B1 MgO, Co_Mg defect, charge 0, spin 3/2, about D2h symmetry, nucleus: Mg with 6 O at 2.09 to 2.10 Å, 4.21 Å from the atom with the most spin, mean of 6 alike by DD-PBE0 on HSE06 geometries -> CQ(²⁵Mg) -0.31 MHz, ∫(ρ↑ − ρ↓) dV over the atom's Voronoi cell 0.003 electrons